Task: estimate the PBE result for Cd2HgS2Se in P3m1, trigonal (-0.8% (0001) biaxial strain).
Answer: strain along the (0001) plane normal 0.678 %